## ZnAlAsS in R3m, S vacancy, in the growth that favours it most
r2SCAN with HSE06 band edges results
remark: further charges may be stable
E<sub>f</sub>(q = +2, E<sub>F</sub> = E<sub>VBM</sub>): 0.64 eV
E<sub>f</sub>(q = +1, E<sub>F</sub> = E<sub>VBM</sub>): 1.58 eV
E<sub>f</sub>(q = 0, E<sub>F</sub> = E<sub>VBM</sub>): 2.17 eV
E<sub>f</sub>(q = -1, E<sub>F</sub> = E<sub>VBM</sub>): 4.06 eV
E<sub>f</sub>(q = -2, E<sub>F</sub> = E<sub>VBM</sub>): 5.83 eV
E<sub>f</sub>(q = -3, E<sub>F</sub> = E<sub>VBM</sub>): 8.70 eV

## ordered Ge<sub>0.125</sub>Si<sub>0.875</sub>O<sub>2</sub>(01-11) surface in P3<sub>1</sub>21, outermost layer 4 O, subsurface Ge<sub>2</sub>Si<sub>10</sub>O<sub>16</sub>, from the bulk band edges
HSE06 results
EA: 3.01 eV

## Fe<sub>7</sub>Al<sub>2</sub>(11-20) surface in P-3m1, outermost layer Fe<sub>7</sub>Al<sub>2</sub>, subsurface Fe<sub>7</sub>Al<sub>2</sub>
r2SCAN results
sphere-integrated magnetisation of the outermost iron atoms: 2.83 Bohr magnetons

## stannite Ag<sub>2</sub>CdGeSe<sub>4</sub>, Cd<sub>Ge</sub>
r2SCAN+rVV10 with HSE06 band edges results
number of unpaired electrons in the 0 charge state: 2
number of unpaired electrons in the -1 charge state: 1
number of unpaired electrons in the -2 charge state: 0.00

## monoclinic hafnium oxide, C<sub>O</sub>-Li<sub>i</sub> complex
HSE06 results
remark: C_O–Li_i(+5) may not be converged
metastable (+6/+5) charge transition level above the VBM: 1.08 eV
metastable (+6/+5) charge transition level below the CBM: 4.60 eV
metastable (+5/+4) charge transition level above the VBM: 2.69 eV
metastable (+5/+4) charge transition level below the CBM: 3.00 eV

## ZnAs2O4 in P21/c, Li on Zn's site
r2SCAN+rVV10 with HSE06 band edges results
remark: further charges may be stable
(0/−1) charge transition level above the VBM: 1.20 eV
(0/−1) charge transition level below the CBM: 3.64 eV

## Cd4ZnS5 in R3m, Cr on Zn's site, in the growth that favours it most
r2SCAN with HSE06 band edges results
remark: further charges may be stable
E<sub>f</sub>(q = +2, E<sub>F</sub> = E<sub>VBM</sub>): -0.44 eV
E<sub>f</sub>(q = +1, E<sub>F</sub> = E<sub>VBM</sub>): -0.31 eV
E<sub>f</sub>(q = 0, E<sub>F</sub> = E<sub>VBM</sub>): 0.63 eV
E<sub>f</sub>(q = -1, E<sub>F</sub> = E<sub>VBM</sub>): 3.18 eV

## hexagonal SnPt₂Tb(101̄0) surface in P6₃/mmc, no. 194, half a layer of Sn termination above TbPt₂
r2SCAN results
surface energy σ: 1.43 J m⁻²

## TiCrAlC in P6<sub>3</sub>/mmc, random-alloy phase
r2SCAN results
formation enthalpy: -0.43 eV atom⁻¹

## orthorhombic C₂H₇N₄NaO₂ in Pnma, (110) facet, terminated by 2 H (out of H₄N₄), with H, HO (out of NaCHO₂), C (out of CHN₂), half a layer of H, HN₂ (out of CHN₂), NaCO (out of NaCHO₂), H₂N₄ (out of H₄N₄) and H beneath, from the bulk band edges
HSE06 results
ionisation energy: 7.21 eV

## beta-silicon nitride, B<sub>Si</sub>-O<sub>N</sub> complex
HSE06 results
remark: the host may rearrange around O_N(-3); some electrons of O_N(-3) may be the host's own
E<sub>bind</sub> (positive = bound) for E<sub>F</sub> at the CBM: -1.54 eV

## Cu<sub>2</sub>CdSnSe<sub>3</sub>S in Cm, V<sub>Cu</sub>
r2SCAN with HSE06 band edges results
(0/−1) charge transition level above the VBM: 0.04 eV
(0/−1) charge transition level below the CBM: 0.70 eV

## AgInTe2 in I-42d, In on Te's site
r2SCAN+rVV10 with HSE06 band edges results
E<sub>ZPL</sub> (hole capture, initial charge 0): 0.50 eV
Franck–Condon shift for hole capture at charge 0: 0.13 eV
average phonon energy ⟨ħω⟩ for hole trapping at a defect of charge 0: 11 meV
lower bound on the electron–phonon coupling strength (Huang–Rhys S) for hole capture at defect charge 0: 12.4
classical nonradiative hole-trapping barrier (defect charge 0 before capture): 0.26 eV
peak emission energy E<sub>em</sub> for hole capture at charge 0 (if radiative): 0.37 eV

## Ca2AlTaO6 in P21/c, (10-1) surface, ending in 2 O over O
r2SCAN results
height of occupied surface states above the valence-band maximum (VBM): 0.91 eV
isotropic surface stress f (tensile positive): 2.3 N/m

## La<sub>2</sub>Au<sub>4</sub>Zn<sub>3</sub>Al(112) surface in P-4m2, outermost layer AuZn, subsurface La<sub>2</sub>Au<sub>2</sub>ZnAl
r2SCAN results
vacuum work function: 3.73 eV

## Sr<sub>2</sub>TaMoO<sub>6</sub>(110) surface in I4/m, outermost layer O, subsurface TaMoO<sub>2</sub>, from the bulk band edges
r2SCAN+U results
ionisation energy: 4.22 eV

## TlHg<sub>5</sub>Cl<sub>11</sub> in C2/m, vacancy-mediated thallium self-diffusion, ion charge: 1, path: the easiest
r2SCAN+rVV10 on a learned potential's paths results
diffusion energy barrier: 1.65 eV

## ordered ScSI<sub>0.5</sub>Br<sub>0.5</sub> in Pmm2
r2SCAN+rVV10 results
exfoliation energy: 13.3 meV/Å²
energy cost per atom of exfoliating a layer: 43 meV per atom
work function difference ΔΦ between the two faces of the monolayer: 0.16 eV

## cubic scandium oxide, F<sub>O</sub>-H<sub>i</sub> complex
r2SCAN results
(+2/0) charge transition level above the VBM: 2.67 eV
(0/−1) charge transition level above the VBM: 4.64 eV
(−1/−2) charge transition level above the VBM: 4.80 eV

## hexagonal vanadium diboride(10-11) surface, outermost layer B, subsurface V
r2SCAN results
vacuum work function: 4.68 eV
experiment: VB2 (P6/mmm): work function 4.03 eV (298 K)

## Na<sub>3</sub>NiH<sub>5</sub>(111) surface in Cmcm, outermost layer Na, subsurface Na and 2 H
r2SCAN results
outward relaxation of surface Na atoms relative to the slab center: -0.38 Å

## ZnWO<sub>3</sub>F<sub>2</sub> in Cmcm, Tm<sub>Zn</sub>, in the growth regime where the defect forms most readily
r2SCAN with HSE06 band edges results
remark: further charges may be stable
energy of defect formation with the Fermi level at the gap centre: -0.39 eV

## Ruddlesden-Popper Sr<sub>3</sub>Fe<sub>2</sub>O<sub>6</sub>(103) surface, outermost layer 2 O, subsurface Fe and Sr, from the bulk band edges
r2SCAN+U results
EA: 2.49 eV

## SnTe<sub>2</sub>S<sub>6</sub>(100) surface in C2/m, outermost layer Te, subsurface 2 S
r2SCAN+rVV10 results
isotropic surface stress f (tensile positive): 0.2 N/m